{"formula": "face-centered cubic Ru", "xc": "EAM (force field)", "bulk modulus K [GPa]": 326, "measured": "Ru (P63/mmc): bulk modulus = 320.8 GPa (298 K, isothermal)"}
{"formula": "ordered In0.75Ga0.25Sb", "sg": "Cm", "xc": "DFT (PBEsol)", "bulk modulus K [GPa]": 44}
{"formula": "KScNb2O6", "sg": "Amm2", "xc": "MACE-MPA-0 (machine-learned potential)", "bulk modulus K [GPa]": 137}
{"formula": "SnSi5", "sg": "P3m1", "xc": "DFT (PBEsol)", "bulk modulus K [GPa]": 79}
{"formula": "Zr2Co2BiSb", "sg": "R3m", "xc": "PET-OMat-S (machine-learned potential)", "bulk modulus K [GPa]": 117}
{"formula": "Si3Sb4", "sg": "I-43d", "xc": "PET-OMat-S (machine-learned potential)", "bulk modulus K [GPa]": 38}
{"formula": "BaInBO3F2", "sg": "P-62c", "xc": "DFT (PBEsol)", "bulk modulus K [GPa]": 68}
{"formula": "ordered Si0.5Ge0.5", "sg": "P-3m1", "xc": "DFT (PBEsol)", "bulk modulus K [GPa]": 82}